First-principles data

Task: estimate the LDA result for Ti2NbAl5 in Pmm2 (remark: doubtful: it includes the strain energy of another functional's geometry).
Answer: formation energy -0.40 eV/atom